Calculated properties

According to LAK on r²SCAN geometries, a Zn atom (bonded to 4 O; to 3 O without the defect; 3.66 Å from the defect) at an O vacancy holding two H (charge 0; as two H on metals; the missing O was bonded to 2 Ga and 1 Zn; nearest metals Zn at 1.7 Å, Ga at 2.3 Å, Ga at 2.3 Å, Zn at 3.4 Å and Ga at 3.4 Å) in amorphous ternary oxide containing gallium and zinc in a mole ratio of 1 to 2 (remark: such values missed their lab check; a learned potential made the glass; the sign means little, as η is near 1) has a nuclear quadrupole coupling constant C_Q of ⁶⁷Zn of 31.5 MHz. According to HSE06 on r²SCAN geometries, a Zn atom (bonded to 4 O; 3.70 Å from the defect) at an O vacancy (charge 0; the missing O was bonded to 2 In and 2 Zn; nearest metals In at 1.2 Å, Zn at 2.0 Å, In at 2.5 Å, Zn at 2.7 Å and Zn at 3.6 Å) in amorphous ternary oxide containing indium and zinc in a mole ratio of 1 to 5 (remark: such values missed their lab check; a learned potential made the glass) has a nuclear quadrupole coupling constant C_Q of ⁶⁷Zn of -23.9 MHz. According to HSE06 on r²SCAN geometries, a Zn atom (bonded to 5 O; 3.38 Å from the defect) at an O vacancy (charge +2; the missing O was bonded to 2 Ga and 1 Zn; nearest metals Ga at 2.0 Å, Zn at 2.5 Å, Zn at 3.1 Å, Ga at 3.2 Å and Zn at 3.4 Å) in amorphous indium gallium zinc oxide with an atomic ratio of In:Ga:Zn = 1:3:6 (remark: such values missed their lab check; a learned potential made the glass; includes a lasting rearrangement of the glass) has a nuclear quadrupole coupling constant C_Q of ⁶⁷Zn of -17.4 MHz. According to HSE06 on r²SCAN geometries, a Zn atom (bonded to 4 O; 2.81 Å from the defect) at an O vacancy (charge +2; the missing O was bonded to 1 Ga and 2 Zn; nearest metals Zn at 2.0 Å, Zn at 2.7 Å, Ga at 2.7 Å, Zn at 2.8 Å and Zn at 3.0 Å) in amorphous Ga-Zn oxide (Ga:Zn = 1:5) (remark: such values missed their lab check; a learned potential made the glass; includes a lasting rearrangement of the glass) has a nuclear quadrupole coupling constant C_Q of ⁶⁷Zn of -24.0 MHz.